Simulation summary

Within r2SCAN+D3(BJ)-ATM, a Sb atom occupying a Te lattice site (Sb<sub>Te</sub>) (site 2 of 2) in Cd<sub>2</sub>Zn<sub>3</sub>S<sub>3</sub>Te<sub>2</sub> [R3m] (substitution level 1/8) is found to have a substitution energy of 1.52 eV.

GeC2Si5 [Amm2] was studied in WC, where its density of states within about 0.4 eV of the Fermi level equals 0.167 states/eV per atom.

The (0 1 0) facet of TiNbSiGe [Cm] (7.2 Å thin film) was studied in PBE, where its work function equals 4.16 eV.

The (0 1 0) facet of Ge<sub>5</sub>Si [Imm2] (18.2 Å thick hydrogen-passivated film) was studied in PBE0@PBE, where its calculated band gap equals 1.83 eV.